DFT results

formula  space group  functional  result  experiment
potassium tetraiodopalladate  P4/mmm, tetragonal  PBEsol  ρ_calc 4.02 g/cm³  -
LiMgCuGe  F-43m  PBE  ρ_calc 4.68 g/cm³; E_coh 2.81 eV atom⁻¹; total DOS at the Fermi energy 0.15 per eV per atom  -
Rh2PtO4  P2/m, monoclinic  r²SCAN  ρ_calc 9.77 g/cm³; energy relative to competing phases 124 meV per atom; E_coh 4.68 eV atom⁻¹; total DOS at the Fermi energy 0.37 per eV per atom  -
Mn2CaP2  P-3m1, trigonal  r²SCAN+rVV10  ρ_calc 3.65 g/cm³; energy relative to competing phases -115 meV per atom; E_coh 4.23 eV atom⁻¹  -
Li2NiF4  Imma  r²SCAN  ρ_calc 3.50 g/cm³; energy relative to competing phases 6 meV per atom; E_coh 4.39 eV atom⁻¹  Li2NiF4 (inverse spinel, Fd-3m): density 3.44 g/cm³
magnesium cobalt hydride  P4/nmm, tetragonal  PBE  ρ_calc 2.87 g/cm³; energy relative to competing phases -71 meV per atom; E_coh 2.68 eV atom⁻¹  density 2.882 g/cm³
FeTi4B6  Cmmm, orthorhombic  r²SCAN  ρ_calc 5.01 g/cm³; energy relative to competing phases 11 meV per atom; E_coh 6.45 eV atom⁻¹; total DOS at the Fermi energy 0.25 per eV per atom  -
PtCo3  R-3m, rhombohedral  r²SCAN  ρ_calc 12.85 g/cm³; energy relative to competing phases 16 meV per atom; E_coh 5.07 eV atom⁻¹; total DOS at the Fermi energy 0.64 per eV per atom  -
CdFe2F6  C2/m  r²SCAN+U  ρ_calc 4.73 g/cm³; energy relative to competing phases 44 meV per atom  -
BiTlO2  I-4, tetragonal  PBEsol  ρ_calc 7.83 g/cm³  -
CaCuO2  Cmmm  r²SCAN  ρ_calc 4.80 g/cm³; energy relative to competing phases 54 meV per atom; E_coh 4.87 eV atom⁻¹  -
BeBaSiO4  P63, hexagonal  PBE  ρ_calc 4.25 g/cm³; energy relative to competing phases -8 meV per atom; E_coh 6.17 eV atom⁻¹  -